Computed values

thermal ALD cycle RuO4 / purge / N2H4 / purge for Ru on Ru(0001), doses: 10 Pa for 2 s then 100 Pa for 10 s, with 5 s purges | a mean-field microkinetic model on optB88-vdW//rev-vdW-DF2 (worse than guessing on published processes) (remark: this model missed its lab check; no growth of Ru, with solid RuO2 favoured; that may be false, as this functional puts deposition too far uphill; not yet steady) | net Ru growth per cycle at 100 °C 0.0053 atoms/nm²